Computed values

r2SCAN+rVV10 predicts that CaBiAuSe3 (P21/m) has an absorptive part of the interband relative permittivity at 0.5 eV of 34, an absorptive part of the interband relative permittivity at 0.75 eV of 7.8, an absorptive part of the interband relative permittivity at 1 eV of 4.2, an absorptive part of the interband relative permittivity at 1.25 eV of 3.8, an absorptive part of the interband relative permittivity at 1.5 eV of 3.9 and an absorptive part of the interband relative permittivity at 2 eV of 5.7.
r²SCAN gives Ca3Ag4Al7 (C2/m, monoclinic) an absorptive part of the interband relative permittivity at 0.5 eV of 69, an absorptive part of the interband relative permittivity at 0.75 eV of 62, an absorptive part of the interband relative permittivity at 1 eV of 47, an absorptive part of the interband relative permittivity at 1.25 eV of 38, an absorptive part of the interband relative permittivity at 1.5 eV of 32 and an absorptive part of the interband relative permittivity at 2 eV of 22.
r²SCAN predicts that Ti2Pt3Cu3 (R32) has an absorptive part of the interband relative permittivity at 0.5 eV of 29, an absorptive part of the interband relative permittivity at 0.75 eV of 26, an absorptive part of the interband relative permittivity at 1 eV of 23, an absorptive part of the interband relative permittivity at 1.25 eV of 24, an absorptive part of the interband relative permittivity at 1.5 eV of 25 and an absorptive part of the interband relative permittivity at 2 eV of 24.
r²SCAN predicts that ordered Ta0.5Nb0.5C (R3m, rhombohedral) has an absorptive part of the interband relative permittivity at 0.5 eV of 7.1, an absorptive part of the interband relative permittivity at 0.75 eV of 8.7, an absorptive part of the interband relative permittivity at 1 eV of 15, an absorptive part of the interband relative permittivity at 1.25 eV of 24, an absorptive part of the interband relative permittivity at 1.5 eV of 40 and an absorptive part of the interband relative permittivity at 2 eV of 32.
r²SCAN predicts that ScRuCuGa (F-43m) has an absorptive part of the interband relative permittivity at 3 eV of 14 and an absorptive part of the interband relative permittivity at 5 eV of 8.2.
r²SCAN predicts that Sc4CoRhCu2 (R-3m, rhombohedral) has an absorptive part of the interband relative permittivity at 3 eV of 8.6 and an absorptive part of the interband relative permittivity at 5 eV of 9.6.
r²SCAN predicts that BaRhSnGe (P4/nmm) has an absorptive part of the interband relative permittivity at 3 eV of 8.3 and an absorptive part of the interband relative permittivity at 5 eV of 5.8.
r²SCAN predicts that Sr2Al2Si (C2/m, monoclinic) has an absorptive part of the interband relative permittivity at 0.5 eV of 25, an absorptive part of the interband relative permittivity at 0.75 eV of 20, an absorptive part of the interband relative permittivity at 1 eV of 17, an absorptive part of the interband relative permittivity at 1.25 eV of 17, an absorptive part of the interband relative permittivity at 1.5 eV of 15 and an absorptive part of the interband relative permittivity at 2 eV of 16.
r²SCAN predicts that Ca4PdIn (C2/c, monoclinic) has an absorptive part of the interband relative permittivity at 3 eV of 3.0 and an absorptive part of the interband relative permittivity at 5 eV of 3.7.
r²SCAN predicts that Y2PdAu (P4/mmm, tetragonal) has an absorptive part of the interband relative permittivity at 3 eV of 4.1 and an absorptive part of the interband relative permittivity at 5 eV of 9.4.
r²SCAN gives ScCu2P2 (P-3m1, trigonal) an absorptive part of the interband relative permittivity at 0.5 eV of 14, an absorptive part of the interband relative permittivity at 0.75 eV of 8.9, an absorptive part of the interband relative permittivity at 1 eV of 6.2, an absorptive part of the interband relative permittivity at 1.25 eV of 6.4, an absorptive part of the interband relative permittivity at 1.5 eV of 7.4 and an absorptive part of the interband relative permittivity at 2 eV of 8.9.
r²SCAN gives Ba2GaAl2 (C2/m, monoclinic) an absorptive part of the interband relative permittivity at 3 eV of 11 and an absorptive part of the interband relative permittivity at 5 eV of 5.0.
r²SCAN gives HfZrAl (P6_3/mmc, hexagonal) an absorptive part of the interband relative permittivity at 3 eV of 19 and an absorptive part of the interband relative permittivity at 5 eV of 8.8.
r²SCAN predicts that Sc2Ru5AlB2 (P4/mbm, tetragonal) has an absorptive part of the interband relative permittivity at 0.5 eV of 101, an absorptive part of the interband relative permittivity at 0.75 eV of 63, an absorptive part of the interband relative permittivity at 1 eV of 37, an absorptive part of the interband relative permittivity at 1.25 eV of 21, an absorptive part of the interband relative permittivity at 1.5 eV of 14 and an absorptive part of the interband relative permittivity at 2 eV of 11.
r²SCAN predicts that TiCo2Zn (P4/mmm, tetragonal) has an absorptive part of the interband relative permittivity at 0.5 eV of 12, an absorptive part of the interband relative permittivity at 0.75 eV of 6.3, an absorptive part of the interband relative permittivity at 1 eV of 7.9, an absorptive part of the interband relative permittivity at 1.25 eV of 22, an absorptive part of the interband relative permittivity at 1.5 eV of 30 and an absorptive part of the interband relative permittivity at 2 eV of 30.
r²SCAN gives VCoNi (Cmcm, orthorhombic) an absorptive part of the interband relative permittivity at 3 eV of 26 and an absorptive part of the interband relative permittivity at 5 eV of 8.3.
r²SCAN predicts that Mg6PdAg2 (P-3m1, trigonal) has an absorptive part of the interband relative permittivity at 3 eV of 5.7 and an absorptive part of the interband relative permittivity at 5 eV of 1.8.
r²SCAN gives La3Pd2Ag4 (C2/m, monoclinic) an absorptive part of the interband relative permittivity at 0.5 eV of 70, an absorptive part of the interband relative permittivity at 0.75 eV of 45, an absorptive part of the interband relative permittivity at 1 eV of 34, an absorptive part of the interband relative permittivity at 1.25 eV of 25, an absorptive part of the interband relative permittivity at 1.5 eV of 18 and an absorptive part of the interband relative permittivity at 2 eV of 10.
r²SCAN predicts that SrIrGa (C2/m, monoclinic) has an absorptive part of the interband relative permittivity at 0.5 eV of 42, an absorptive part of the interband relative permittivity at 0.75 eV of 27, an absorptive part of the interband relative permittivity at 1 eV of 16, an absorptive part of the interband relative permittivity at 1.25 eV of 15, an absorptive part of the interband relative permittivity at 1.5 eV of 14 and an absorptive part of the interband relative permittivity at 2 eV of 14.
r²SCAN predicts that TiTaP2 (P-3m1, trigonal) has an absorptive part of the interband relative permittivity at 0.5 eV of 51, an absorptive part of the interband relative permittivity at 0.75 eV of 29, an absorptive part of the interband relative permittivity at 1 eV of 28, an absorptive part of the interband relative permittivity at 1.25 eV of 27, an absorptive part of the interband relative permittivity at 1.5 eV of 25 and an absorptive part of the interband relative permittivity at 2 eV of 19.
r²SCAN gives V2CrMn3 (P4/mmm, tetragonal) an absorptive part of the interband relative permittivity at 0.5 eV of 35, an absorptive part of the interband relative permittivity at 0.75 eV of 15, an absorptive part of the interband relative permittivity at 1 eV of 10, an absorptive part of the interband relative permittivity at 1.25 eV of 17, an absorptive part of the interband relative permittivity at 1.5 eV of 20 and an absorptive part of the interband relative permittivity at 2 eV of 20.
r²SCAN gives SrGaF6 (R-3m) an absorptive part of the interband relative permittivity at 0.5 eV of 6.5, an absorptive part of the interband relative permittivity at 0.75 eV of 3.9, an absorptive part of the interband relative permittivity at 1 eV of 2.5, an absorptive part of the interband relative permittivity at 1.25 eV of 1.3, an absorptive part of the interband relative permittivity at 1.5 eV of 0.86 and an absorptive part of the interband relative permittivity at 2 eV of 0.16.
r²SCAN predicts that Pd3Au2Al4 (C2/m, monoclinic) has an absorptive part of the interband relative permittivity at 0.5 eV of 92, an absorptive part of the interband relative permittivity at 0.75 eV of 68, an absorptive part of the interband relative permittivity at 1 eV of 18, an absorptive part of the interband relative permittivity at 1.25 eV of 8.2, an absorptive part of the interband relative permittivity at 1.5 eV of 5.0 and an absorptive part of the interband relative permittivity at 2 eV of 5.9.
r²SCAN gives potassium hexaboride (Pm-3m, cubic) an absorptive part of the interband relative permittivity at 3 eV of 0.25 and an absorptive part of the interband relative permittivity at 5 eV of 3.6.
r²SCAN gives Sc4C2PS (P-6m2, hexagonal) an absorptive part of the interband relative permittivity at 0.5 eV of 2.4, an absorptive part of the interband relative permittivity at 0.75 eV of 7.7, an absorptive part of the interband relative permittivity at 1 eV of 13, an absorptive part of the interband relative permittivity at 1.25 eV of 9.3, an absorptive part of the interband relative permittivity at 1.5 eV of 7.8 and an absorptive part of the interband relative permittivity at 2 eV of 8.2.
r2SCAN+rVV10 predicts that BaGa2Sb2 (R-3m) has an absorptive part of the interband relative permittivity at 0.5 eV of 2.5, an absorptive part of the interband relative permittivity at 0.75 eV of 2.5, an absorptive part of the interband relative permittivity at 1 eV of 3.4, an absorptive part of the interband relative permittivity at 1.25 eV of 5.2, an absorptive part of the interband relative permittivity at 1.5 eV of 9.5 and an absorptive part of the interband relative permittivity at 2 eV of 15.
r²SCAN predicts that La2Rh5Zn2In (P4/mbm, tetragonal) has an absorptive part of the interband relative permittivity at 3 eV of 14 and an absorptive part of the interband relative permittivity at 5 eV of 9.1.
r²SCAN predicts that Ca3PtZn3 (C2/m, monoclinic) has an absorptive part of the interband relative permittivity at 0.5 eV of 96, an absorptive part of the interband relative permittivity at 0.75 eV of 42, an absorptive part of the interband relative permittivity at 1 eV of 30, an absorptive part of the interband relative permittivity at 1.25 eV of 21, an absorptive part of the interband relative permittivity at 1.5 eV of 16 and an absorptive part of the interband relative permittivity at 2 eV of 10.
r²SCAN predicts that BaCd2F7 (I4/mmm) has an absorptive part of the interband relative permittivity at 0.5 eV of 13, an absorptive part of the interband relative permittivity at 0.75 eV of 3.4, an absorptive part of the interband relative permittivity at 1 eV of 1.9, an absorptive part of the interband relative permittivity at 1.25 eV of 1.2, an absorptive part of the interband relative permittivity at 1.5 eV of 0.76 and an absorptive part of the interband relative permittivity at 2 eV of 0.29.
r²SCAN gives BaPdInGa (R3m) an absorptive part of the interband relative permittivity at 3 eV of 8.3 and an absorptive part of the interband relative permittivity at 5 eV of 4.8.
r²SCAN predicts that Ti2VB6 (P6/mmm) has an absorptive part of the interband relative permittivity at 0.5 eV of 27, an absorptive part of the interband relative permittivity at 0.75 eV of 29, an absorptive part of the interband relative permittivity at 1 eV of 24, an absorptive part of the interband relative permittivity at 1.25 eV of 20, an absorptive part of the interband relative permittivity at 1.5 eV of 23 and an absorptive part of the interband relative permittivity at 2 eV of 25.
r²SCAN predicts that BaCu3Al2 (Cmcm, orthorhombic) has an absorptive part of the interband relative permittivity at 0.5 eV of 81, an absorptive part of the interband relative permittivity at 0.75 eV of 49, an absorptive part of the interband relative permittivity at 1 eV of 35, an absorptive part of the interband relative permittivity at 1.25 eV of 26, an absorptive part of the interband relative permittivity at 1.5 eV of 18 and an absorptive part of the interband relative permittivity at 2 eV of 18.